Simulation summary

According to DFT-r2SCAN, a (001) film of calcium monosilicide (CaSi) (about 10 Å thick) (remark: doubtful) has a density of states within about 0.2 eV of the Fermi level of 0.212 states/eV per atom.
At the DFT-PBEsol level, the point defect Vac_Zr (q = 0) (site 2 of 2) in HfZr2TiSi8 (Cm) (36-atom cell, from the pure elements) shows a formation energy of 3.4 eV.
According to rVV10, NbW2 (P-3m1) has a density of states within about 0.2 eV of the Fermi level of 0.429 states/eV per atom.
At the DFT-PBEsol level, the (100) surface of CoPtSi2 (Pmn21) (5.1 Å film) shows a mean distance to the nearest neighbour of 2.258 Å, a distance between the film's outermost nuclei of 3.425 Å and a shortest distance between two atoms of 2.201 Å.
According to DFT-PBEsol, the point defect Bi_Te in a sheet of HfSeTe (1 in 12) has a lattice constant a of 3.770 Å, a height between the outermost atoms of 3.584 Å, a mean distance from the doped site to its 3 nearest neighbours of 3.039 Å and a change in area per atom of -1.341 %.
At the HSE06@PBE level, the point defect Ga_Al (next to 1 As and 3 P) in ordered AlP0.5As0.5 (R3m) (1 in 14) shows a calculated widest gap near the Fermi level of 2.054 eV and a calculated gap between filled and empty levels of 2.054 eV.
At the DFT-PBEsol level, the CaMgO4(001) surface (P21/c) (7.7 Å film) shows a mean distance to the nearest neighbour of 1.724 Å, a distance between the film's outermost nuclei of 6.216 Å and a shortest distance between two atoms of 1.488 Å.
At the DFT-r2SCAN level, a neutral O interstitial in half-Heusler TiPtSn (F-43m) (24-atom cell, from the pure elements) shows a formation energy of -0.5 eV.